Calculated properties

MoWPt4Si6 in Pm was studied in revTPSS, where its density of electronic states g(E) within roughly 0.4 eV on either side of the Fermi level equals 0.215 states/eV per atom. Within DFT (r2SCAN), Cd<sub>2</sub>ZnSeTe<sub>2</sub> in Cmc2<sub>1</sub> is found to have an orientationally averaged effective hole mass (harmonic average) of 0.265 m₀. Within PET-OMat-S (machine-learned potential), Ba<sub>3</sub>Ni<sub>2</sub>RuIr<sub>3</sub>As<sub>6</sub> in F222 is found to have a transverse elastic wave velocity in the polycrystal of 1.845 km s⁻¹ and a θ<sub>D</sub> from the mean sound velocity of 221.2 K. Neutral interstitial Nb in HfNb<sub>5</sub>C<sub>4</sub> in P-1 (30-site supercell) was studied in DFT (r2SCAN), where its density of electronic states g(E) within roughly 0.4 eV on either side of the Fermi level equals 0.398 states/eV per atom.